Task: estimate the r²SCAN+rVV10 result for Co2GeTa4Se12 [C2/m].
Answer: electrons per atom (filled shells, Co 3d) 7.8, band centre from the Fermi level (filled shells, Co 3d) -1.92 eV, electrons per atom (filled shells, Ge 4s) 1.7, band centre from the Fermi level (filled shells, Ge 4s) -7.03 eV, electrons per atom (filled shells, Ge 4p) 2.2 and electrons per atom (filled shells, Ta 5d) 3.9

Task: estimate the r²SCAN result for InAg8Mg2 [Imm2].
Answer: electrons per atom (filled shells, Ag 4d) 9.9, band centre from the Fermi level (filled shells, Ag 4d) -5.03 eV, electrons per atom (filled shells, In 5s) 1.5, band centre from the Fermi level (filled shells, In 5s) -5.68 eV, electrons per atom (filled shells, In 5p) 2.7 and band centre from the Fermi level (filled shells, In 5p) -2.86 eV

Task: estimate the r²SCAN result for Ti4C2AsSe [P-6m2].
Answer: electrons per atom (filled shells, Ti 3d) 2.8, band centre from the Fermi level (filled shells, Ti 3d) -2.68 eV, electrons per atom (filled shells, C 2p) 3.4, band centre from the Fermi level (filled shells, C 2p) -3.37 eV, electrons per atom (filled shells, As 4s) 1.6 and band centre from the Fermi level (filled shells, As 4s) -11.09 eV

Task: estimate the r²SCAN result for CuCe2Ge6 [Amm2].
Answer: electrons per atom (filled shells, Ge 4s) 1.4, band centre from the Fermi level (filled shells, Ge 4s) -8.52 eV, electrons per atom (filled shells, Ge 4p) 2.6 and band centre from the Fermi level (filled shells, Ge 4p) -3.09 eV

Q: What does r²SCAN+rVV10 give for TaK6As4 [P63mc]?
A: The electrons per atom (filled shells, K 3p) is 6.0, the band centre from the Fermi level (filled shells, K 3p) is -14.37 eV, the electrons per atom (filled shells, Ta 5d) is 3.8, the electrons per atom (filled shells, As 4s) is 1.7, the band centre from the Fermi level (filled shells, As 4s) is -9.41 eV and the electrons per atom (filled shells, As 4p) is 4.3.

Task: estimate the r²SCAN+rVV10 result for BaInN [C2/m].
Answer: electrons per atom (filled shells, Ba 5p) 6.0, band centre from the Fermi level (filled shells, Ba 5p) -13.99 eV, electrons per atom (filled shells, In 5s) 1.1, band centre from the Fermi level (filled shells, In 5s) -5.84 eV, electrons per atom (filled shells, In 5p) 2.5 and band centre from the Fermi level (filled shells, In 5p) -1.86 eV

Q: What does r²SCAN give for AlGa4Pd [I4/mcm]?
A: The electrons per atom (filled shells, Pd 4d) is 9.2, the band centre from the Fermi level (filled shells, Pd 4d) is -4.59 eV, the electrons per atom (filled shells, Ga 4s) is 1.1, the band centre from the Fermi level (filled shells, Ga 4s) is -6.09 eV, the electrons per atom (filled shells, Ga 4p) is 2.0 and the band centre from the Fermi level (filled shells, Ga 4p) is -4.00 eV.

Task: estimate the r²SCAN result for SnZnSc2 [P4/mmm].
Answer: electrons per atom (filled shells, Sc 3d) 2.0, band centre from the Fermi level (filled shells, Sc 3d) -1.64 eV, electrons per atom (filled shells, Zn 3d) 10, band centre from the Fermi level (filled shells, Zn 3d) -7.34 eV, electrons per atom (filled shells, Sn 5s) 1.5 and band centre from the Fermi level (filled shells, Sn 5s) -8.02 eV

Task: estimate the r²SCAN result for YDy2K3O6 [C2/m].
Answer: electrons per atom (filled shells, O 2p) 5.0 and band centre from the valence band top (filled shells, O 2p) -1.06 eV

Q: What does r²SCAN give for AgPd6Ta [P4/mmm]?
A: The electrons per atom (filled shells, Ta 5d) is 3.6, the band centre from the Fermi level (filled shells, Ta 5d) is -3.36 eV, the electrons per atom (filled shells, Pd 4d) is 9.3, the band centre from the Fermi level (filled shells, Pd 4d) is -2.79 eV, the electrons per atom (filled shells, Ag 4d) is 9.8 and the band centre from the Fermi level (filled shells, Ag 4d) is -4.16 eV.

Q: What does r²SCAN give for Pb2InAuCa4 [R-3m]?
A: The electrons per atom (filled shells, Au 5d) is 9.9, the band centre from the Fermi level (filled shells, Au 5d) is -4.52 eV, the electrons per atom (filled shells, In 5s) is 1.7, the band centre from the Fermi level (filled shells, In 5s) is -5.31 eV, the electrons per atom (filled shells, In 5p) is 2.3 and the band centre from the Fermi level (filled shells, In 5p) is -2.21 eV.

Task: estimate the r²SCAN result for NpCaRb2O6 [Fm-3m].
Answer: electrons per atom (filled shells, O 2p) 4.7 and band centre from the Fermi level (filled shells, O 2p) -1.88 eV

Q: What does r²SCAN+U give for Cu2CrTi3(PO4)6 [P1]?
A: The electrons per atom (filled shells, P 3p) is 1.0, the band centre from the Fermi level (filled shells, P 3p) is -6.99 eV, the electrons per atom (filled shells, O 2p) is 5.0 and the band centre from the Fermi level (filled shells, O 2p) is -4.74 eV.

Q: What does r²SCAN give for Sn2La5C2 [Pbam]?
A: The electrons per atom (filled shells, Sn 5p) is 3.0, the band centre from the Fermi level (filled shells, Sn 5p) is -1.53 eV, the electrons per atom (filled shells, C 2p) is 3.0 and the band centre from the Fermi level (filled shells, C 2p) is -3.92 eV.

Task: estimate the r²SCAN result for Co3W [I4/mmm].
Answer: electrons per atom (filled shells, W 5d) 5.0, band centre from the Fermi level (filled shells, W 5d) -3.49 eV, electrons per atom (filled shells, Co 3d) 7.8 and band centre from the Fermi level (filled shells, Co 3d) -2.19 eV

Q: What does r²SCAN give for Pd8Cu2S [Immm]?
A: The electrons per atom (filled shells, Pd 4d) is 9.3, the band centre from the Fermi level (filled shells, Pd 4d) is -2.59 eV, the electrons per atom (filled shells, Cu 3d) is 9.8, the band centre from the Fermi level (filled shells, Cu 3d) is -1.86 eV, the electrons per atom (filled shells, S 3p) is 4.1 and the band centre from the Fermi level (filled shells, S 3p) is -6.40 eV.